{"formula": "cubic diamond (carbon)", "case": "substitutional cerium dopant", "xc": "DFT-HSE06", "distance from the Ce atom to its nearest neighbour, C (charge +2) [Å]": 1.84, "displacement of the Ce atom from the lattice site (charge +2) [Å]": 0.34, "distance from the Ce atom to its nearest neighbour, C (charge +1) [Å]": 1.89, "displacement of the Ce atom from the lattice site (charge +1) [Å]": 0.24, "distance from the Ce atom to its nearest neighbour, C (charge 0) [Å]": 1.97, "displacement of the Ce atom from the lattice site (charge 0) [Å]": 0.05}